Computed values

r2SCAN+D3(BJ) predicts that a sheet of HfZr3Se8 (space group R-3m) (2 layers) has an energy of cleavage of 0.33 J/m².
HSE gives a (110) film of MnAu2Zn (about 9 Å thick, with Pd for the outermost Au) an electron work function of 4.43 eV.
r²SCAN predicts that VO2 (space group I4/m) has a lattice parameter a of 10.03 Å, a cell parameter along the c axis of 2.839 Å, a volumetric mass density of 3.860 g/cm3, a mean distance to the closest neighbouring atom of 1.840 Å and a shortest interatomic distance d_min of 1.829 Å. In experiments on it, a = 8.476, c = 3.824 Å (VO2 (A_H)). In experiments on VO2 (P21/c), the density is 4.65 g/cm³ (specific gravity).
GGA-PBEsol gives a (001) slab of V2CuGa (space group P21/m, #11) (8.3 Å slab) an electron work function of 5.06 eV.
r2SCAN+SOC predicts that ScZr2Fe (space group P4mm, #99) has a DOS near E_F (about ±0.4 eV) of 0.835 states/eV per atom.
HSE predicts that a neutral Zn interstitial in Cd5ZnS2Se4 (space group Cm, #8) (36 atoms per supercell) has a computed maximum gap around the Fermi energy of 0.923 eV and a computed HOMO-LUMO gap of 0.083 eV.
HSE predicts that Pt3Cu (space group R-3m) has a computed energy gap of 0.00 eV.
HSE06+D3(BJ) predicts that Au2BrI (space group P42cm, #101) has a computed direct band gap of 2.484 eV and a reciprocal of the direction-averaged inverse hole effective mass of 0.555 mₑ.
r²SCAN gives RbInBiH (space group P3m1, #156) a volume of 31.2 Å³ per atom.
HSE gives a (100) slab of Cs2GeCl5Br (space group I4mm, #107) (14.7 Å slab) an IP of 7.55 eV.
GGA-PBEsol gives a (0001) slab of RhAl3 (space group P63/mmc, #194) (7.7 Å slab) a computed energy gap of 0.00 eV.
rVV10 predicts that Ti2ZrMoSe3S5 (space group Cm, #8) has a net magnetic moment μ of 0.15 μ_B/atom.
HSE predicts that a neutral Si-site vacancy (next to 1 Ge, 2 Si and 1 Sn) in Si4GeSn3 (space group Cmm2, #35) (32 atoms per supercell) has a DOS near E_F (about ±0.4 eV) of 0.163 states/eV per atom.
BLYP predicts that a neutral La-on-Pt antisite in CaLaPt2Ni6B2 (space group P6/mmm, #191) (36-atom simulation cell, with respect to the elemental phases) (remark: doubtful: it includes the strain energy of another functional's geometry) has a formation energy of 2.34 eV.
PET-OMat-S (machine-learned potential) gives Co4Fe4PdPt3Ni4 (space group C2/m, #12) a volume of 12.5 Å³ per atom.
r2SCAN+D3(BJ)+SOC gives the (010) surface of BaPtAuBiSb (space group P21/m) (4.8 Å film) an electron work function of 3.14 eV.
HSE gives a (010) slab of LiAlSe2 (space group Pna21, #33) (8.3 Å slab) a mean distance to the closest neighbouring atom of 2.367 Å, a slab thickness between the outermost nuclei of 6.880 Å and a shortest interatomic distance d_min of 2.241 Å.
PBEsol+SOC predicts that UBiTe (space group P4/nmm) has a DOS near E_F (about ±0.2 eV) of 1.793 states/eV per atom, a largest local spin magnetic moment μ_spin of 2.090 Bohr magnetons and a maximum magnitude of the site-projected orbital moment of 3.198 Bohr magnetons.
GGA-PBEsol gives a thin (110)-oriented layer of ScCuSe2 (film thickness ~11 Å, plane indexed on the ordered lattice) a CBM depth below vacuum of 4.26 eV.
r²SCAN gives Zn incorporated on the In sublattice in La6In2NO (space group Fm-3m, #225) (substituted fraction x = 1/8) (remark: doubtful) a substitution energy of 1.41 eV.
SevenNet-0 (machine-learned potential) gives In2BiSbO4 (space group P2/m) a volume of 17.0 Å³ per atom.
r2SCAN+rVV10 gives Ti2TaSn (space group P42/mmc, #131) a DOS near E_F (about ±0.4 eV) of 1.322 states/eV per atom.
r²SCAN gives W incorporated on the Ti sublattice in TiNb6Ga (space group Amm2, #38) (substituted fraction x = 1/4) a DOS near E_F (about ±0.4 eV) of 0.971 states/eV per atom.
HSE gives Zn incorporated on the In sublattice (site 1 of 2) in RbAcIn2Br6 (space group R3, #146) (substituted fraction x = 1/6) a computed maximum gap around the Fermi energy of 1.193 eV, a computed HOMO-LUMO gap of 1.097 eV, a total magnetic moment per cell of 1 Bohr magnetons and a largest local spin magnetic moment μ_spin of 0.360 Bohr magnetons.